YRuCo₂Ga₄ (R-3m), tin atom occupying a gallium lattice site (Sn(Ga)) (13-fold site), sublattice concentration 1/16 by r2SCAN+SOC (remark: doubtful: it includes the strain energy of another functional's geometry) -> substitution energy E_sub 0.88 eV
FrZnI₃ (Cmc2₁), (110)-oriented surface, 14.5 Å thin film by GGA-PBEsol -> electron affinity 2.26 eV
In₇P₂As₂Sb₃ (Cm), carbon atom occupying an arsenic lattice site (C(As)) (site 2 of 2), sublattice concentration 1/6 by DFT-LDA (remark: doubtful: it includes the strain energy of another functional's geometry) -> substitution energy E_sub 3.36 eV
NaCuF3 (Pnma), (100) surface, 8.3 Å film by r2SCAN meta-GGA -> magnetization M 0.20 Bohr magnetons per atom
SrZnGa (Imm2) by PET-MAD-S 1.6 (machine-learned potential) -> heat of formation -0.44 eV per atom
ZnPS₃, silver atom occupying a zinc lattice site (Ag(Zn)) in a sheet, sublattice concentration 1/6 by DFT-LDA -> electron work function 6.03 eV
Sc4PtAu2Zn (R-3m), (11-20) surface, 7.0 Å film by HSE06 hybrid DFT (remark: doubtful: it includes the strain energy of another functional's geometry) -> surface energy 1.29 J m⁻²
GeSi₇ (P-4m2), tin atom occupying a germanium lattice site (Sn(Ge)), sublattice concentration 1/4 by GGA-PBEsol -> substitution energy E_sub 0.55 eV
Ti₃Cr₃CN₅ (P3m1), neutral chromium vacancy (V(Cr)) (site 3 of 3), periodic cell with 48 atoms by r2SCAN meta-GGA (remark: not the ground state) -> mean density of states in a window of roughly ±0.4 eV centred on EF 0.417 states/eV per atom, spin polarization P close to the Fermi level 44.03 %, net magnetic moment of the simulation cell (spin only) 28.43 Bohr magnetons, highest spin moment of any atom 2.559 Bohr magnetons
Zn₅STe₄ (Imm2) by GGA-PBEsol -> hole effective mass (harmonic mean over directions) 0.359 mₑ, GH 25.69 GPa, Young's modulus (Voigt–Reuss–Hill average) 66.51 GPa, Poisson's ratio (Hill) 0.294, polycrystalline longitudinal sound velocity 3.982 km/s
BaVF₆ (R-3), (11-20)-oriented surface, 3.7 Å thin film by WC -> magnetization M 0.12 Bohr magnetons per atom
SrPd₅Bi₂ (Immm), (001)-oriented surface, 11.5 Å thin film by r2SCAN meta-GGA -> average distance from each atom to its closest neighbor 2.750 Å, distance between the top and bottom atomic planes of the slab 11.08 Å, shortest nearest-neighbor distance 2.673 Å
Ag₂AlGaTe₄ (P2₁) by r2SCAN-L -> computed bandgap 1.05 eV
Sc₃Ir₂Ga₃ (P31m), lutetium atom occupying a scandium lattice site (Lu(Sc)), sublattice concentration 1/9 by HSE06 hybrid DFT -> substitution energy E_sub 0.28 eV
Ti₂Pt₃Zn₂ (R-3m) by DFT-LDA -> mean density of states in a window of roughly ±0.4 eV centred on EF 0.593 states/eV per atom
Ti₂RuNi₂Al₅ (P4/mmm) by r2SCAN meta-GGA -> cell length a 2.906 Å, cell parameter along the c axis 16.43 Å, mass per unit volume 5.377 g/cc, average distance from each atom to its closest neighbor 2.595 Å, shortest nearest-neighbor distance 2.484 Å